Simulation summary

a-In-Hf-Zn-O (In:Hf:Zn = 3:1:2) containing an H_i defect, mean over sites | HISS (remark: a learned potential made the glass; not checked against measurements; in r2SCAN it would probably ionise first at some sites) | smallest activation energy for an elementary H jump between metal cations, charge state -1 1.00 eV | lowest activation energy for one-step transfer of H from metal to oxygen forming OH, charge -1 1.26 eV
amorphous indium zinc oxide (In:Zn = 2:1 in atomic ratio) with interstitial chlorine, mean over sites | DD-PBE0 (remark: a learned potential made the glass; not checked against measurements; a lower hop is often missed; one hop doesn't show how mobile it is) | lowest Cl hopping barrier, q = -1 1.38 eV
oxygen vacancy in amorphous mixed In–Sb oxide, metal ratio In:Sb = 5:1, mean over sites | HSE06 (remark: a learned potential made the glass; not checked against measurements) | lowest single-step vacancy migration energy, charge state +2 0.55 eV
a-In-Ga-Zn-O (In:Ga:Zn = 10:1:1) containing an H_i defect, mean over 9 sites with 3 In around the hydroxyl's O | HSE06 (remark: a learned potential made the glass; not checked against measurements) | lowest barrier for a single proton hop to another O in the +1 charge state 0.74 eV
an O vacancy holding one H in amorphous Ga-Zn oxide (Ga:Zn = 1:5), mean over 4 sites with 1 Ga + 3 Zn around the site | HSE06 (remark: a learned potential made the glass; not checked against measurements) | smallest activation energy for an elementary H jump between metal cations, charge state +1 1.46 eV
H_O (one H on an O site) in amorphous In-Sn-Zn oxide with In:Sn:Zn = 4:1:1, mean over sites | HISS (remark: a learned potential made the glass; not checked against measurements; in r2SCAN it would probably ionise first at some sites) | smallest activation energy for an elementary H jump between metal cations, charge state +1 1.60 eV | lowest activation energy for one-step transfer of H from metal to oxygen forming OH, charge +1 1.18 eV
substitutional Cl at the O site in a-InGaZnO with In:Ga:Zn = 2:1:1, mean over sites | HISS (remark: a learned potential made the glass; not checked against measurements; a lower hop is often missed; one hop doesn't show how mobile it is) | lowest Cl hopping barrier, q = +1 1.80 eV
substitutional F at the O site in a-InGaZnO with In:Ga:Zn = 1:1:2, mean over sites | HISS (remark: a learned potential made the glass; not checked against measurements; a lower hop is often missed; one hop doesn't show how mobile it is; the sites that gave a value needn't be typical) | lowest F hopping barrier, q = +1 1.69 eV
amorphous indium aluminum oxide (In:Al = 2:1 in atomic ratio) with interstitial hydrogen, mean over sites | HSE06 (relaxed in HSE06) (remark: a learned potential made the glass; not checked against measurements; only 6 of 12 sites gave a value; in r2SCAN it would probably ionise first at most sites; a larger cell would probably lower r2SCAN's barrier at some sites) | lowest activation energy for one-step transfer of H from metal to oxygen forming OH, charge -1 1.07 eV
V_O defect in amorphous In-Ga-Mg oxide, In/Ga/Mg = 1/1/1, mean over sites | r²SCAN (remark: a learned potential made the glass; not checked against measurements) | lowest single-step vacancy migration energy, charge state +2 0.62 eV
intact H2 molecule in the interstitial space of amorphous In–Ga–Zn oxide (In/Ga/Zn = 2/2/1), mean over sites beside voids | r²SCAN (remark: a learned potential made the glass; not checked against measurements) | lowest E_m (single H2 hop, q = 0) 0.62 eV
intact H2 molecule in the interstitial space of amorphous In–Ga–Zn oxide (In/Ga/Zn = 3/2/1), mean over sites beside voids | r²SCAN (remark: a learned potential made the glass; not checked against measurements) | lowest E_m (single H2 hop, q = 0) 0.94 eV
interstitial H in amorphous In-Sn oxide (In:Sn = 1:1), mean over sites | HSE06 (relaxed in HSE06) (remark: a learned potential made the glass; not checked against measurements; in r2SCAN it would probably ionise first at some sites; a larger cell would probably lower r2SCAN's barrier at some sites) | smallest activation energy for an elementary H jump between metal cations, charge state -1 0.82 eV
Cl interstitial in low-density amorphous InGaZnO4 (5.24 g/cm³), mean over sites | HSE06 (relaxed in HSE06) (remark: a learned potential made the glass; not checked against measurements; a lower hop is often missed; one hop doesn't show how mobile it is) | lowest Cl hopping barrier, q = -1 0.63 eV
V_O defect in amorphous In-Al-Zn oxide, In/Al/Zn = 3/1/2, mean over sites | r²SCAN (remark: a learned potential made the glass; not checked against measurements) | lowest single-step vacancy migration energy, charge state +2 0.60 eV
O at an interstitial site in a-In2O3, mean over sites | HSE06 (remark: a learned potential made the glass; not checked against measurements; it may sooner change its charge at most sites; a lower hop is often missed) | lowest single-hop barrier (charge -2, the spare oxide ion moves on) 0.86 eV | lowest single-hop barrier (charge 0, the O-O bond passes to another pair of O) 1.36 eV